DFT results

amorphous Al2O3 with 7.2 OH/nm², reaction [C8H17S]* + MoO2Cl2 → Cl* + [C8H17S]MoO2Cl at a full inhibitor layer of 1-octanethiol (bound by OctSH + OH* → C8H17S* + H2O; 4.5 per nm²), less one molecule per cell,, 1.11 nm² surface unit cell by rev-vdW-DF2//r2SCAN+rVV10 (remark: not checked against measurements; from a constrained structure, not a true saddle; one patch of a glass that a learned potential made; the slab has a lower form; the true top may be higher) => apparent barrier (transition state vs. separated reactants) -0.28 eV, E_a from the adsorbed state 0.44 eV
amorphous SiO2 with 4.1 OH/nm², reaction O-H* + Ru(EtCp)2 → O-Ru(EtCp)* + EtCpH (Ru(EtCp)2 = bis(ethylcyclopentadienyl)ruthenium) at a full inhibitor layer of CF3COOH (bound by CF3COOH + OH* → C2O2F3* + H2O; 3.4 per nm²), 1.45 nm² surface unit cell by optB88-vdW//r2SCAN+rVV10 (remark: not checked against measurements; a higher saddle may lie on the way; from a constrained structure, not a true saddle; one patch of a glass that a learned potential made; the slab has a lower form) => apparent barrier (transition state vs. separated reactants) 2.41 eV
amorphous HfO2 with 6.7 OH/nm², reaction [C5H13O2Si]* + Hf(MeCp)2Me(OMe) → Me* + [C5H13O2Si]Hf(MeCp)2(OMe)* (Hf(MeCp)2Me(OMe) = methoxo(methyl)bis(methylcyclopentadienyl)hafnium) at a full inhibitor layer of trimethoxy(propyl)silane (bound by Si(nPr)(OMe)3 + H* → SiC5H13O2* + CH4O; 2.5 per nm²), 1.19 nm² surface unit cell by rev-vdW-DF2//r2SCAN+rVV10 (remark: not checked against measurements; from a constrained structure, not a true saddle; one patch of a glass that a learned potential made) => apparent barrier (transition state vs. separated reactants) 2.74 eV, E_a from the adsorbed state 3.46 eV
pristine W(110), reaction HfCp(NMe2)3 → Hf(C5H5)(NMe2)2* + NMe2* (HfCp(NMe2)3 = (cyclopentadienyl)tris(dimethylamido)hafnium) at a full inhibitor layer of trimethylamine (bound by NMe3 → C3H8N* + ½ H2; 3.4 per nm²), less one molecule per cell,, 1.48 nm² surface unit cell by rev-vdW-DF2//r2SCAN+rVV10 (remark: not checked against measurements; from a constrained structure, not a true saddle; the inhibitors move aside, over an unknown barrier) => apparent barrier (transition state vs. separated reactants) 2.49 eV, E_a from the adsorbed state 3.42 eV, E_TS(inhibited) − E_TS(uninhibited), each at its best site 4.87 eV
amorphous Si3N4 with 4.3 NH2 and 4.3 NH per nm², reaction N-H* + Ru(tmm)(CO)3 → N-Ru(CO)3(tmm·H)* (Ru(tmm)(CO)3 = tricarbonyl(trimethylenemethane)ruthenium) at a full inhibitor layer of HCOOH (bound by HCOOH + NH2* → CHO2* + NH3; 4.3 per nm²), 1.16 nm² cell by rev-vdW-DF2//r2SCAN+rVV10 (remark: not checked against measurements; from a constrained structure, not a true saddle; its edge-sharing tetrahedra may be unusually reactive; one patch of a glass that a learned potential made; the slab has a lower form; the true top may be higher) => apparent barrier (transition state vs. separated reactants) 0.94 eV, E_a from the adsorbed state 1.48 eV, E_TS(inhibited) − E_TS(uninhibited), each at its best site 0.56 eV
bare Ru(0001), reaction Ru(chd)(CO)3 → Ru(chd)(CO)2* + CO* (Ru(chd)(CO)3 = tricarbonyl(1,3-cyclohexadiene)ruthenium) at a full inhibitor layer of butanethiol (bound by BuSH → C4H9S* + ½ H2; 5.7 per nm²), less one molecule per cell,, 1.57 nm² cell by optB88-vdW//r2SCAN+rVV10 (remark: not checked against measurements; other bonds change too; the inhibitors move aside, over an unknown barrier; the top may be a constrained point on the way into the layer) => apparent barrier (transition state vs. separated reactants) 0.86 eV, E_TS(inhibited) − E_TS(uninhibited), each at its best site 4.08 eV
amorphous TiO2 with 4.1 OH/nm², reaction O-H* + HfCl4 → O-HfCl3* + HCl at a full inhibitor layer of butylphosphonic acid (bound by BuPO3H2 + OH* → PC4H10O3* + H2O; 3.4 per nm²), 1.46 nm² surface unit cell by rev-vdW-DF2//r2SCAN+rVV10 (remark: not checked against measurements; a surface atom is drawn up, over an unknown barrier; from a constrained structure, not a true saddle; one patch of a glass that a learned potential made) => apparent barrier (transition state vs. separated reactants) 1.74 eV, E_a from the adsorbed state 3.03 eV, E_TS(inhibited) − E_TS(uninhibited), each at its best site 2.91 eV